DFT results

* N interstitial solute at the 70° (10 -6 -4 1)/(8 -6 -2 -9) asymmetric GB in hcp-Ru, number 118 of 130 candidate sites, most stable first, ranked by a machine-learned force field, solute areal density 0.99 nm⁻²: RPBE (remark: not checked against measurements) segregation energy from its most stable site in bulk Ru (negative if bound) -0.19 eV